{"formula": "As1 O8 Sr3 V1", "sg": "R3m, no. 160", "xc": "r²SCAN+D3(BJ)-ATM", "remark": "doubtful: the cell and its end members may not have kept one structure", "alloy formation enthalpy from the R3̄m parent compounds Sr₃V₂O₈ and Sr₃As₂O₈ [meV/atom]": -0.057}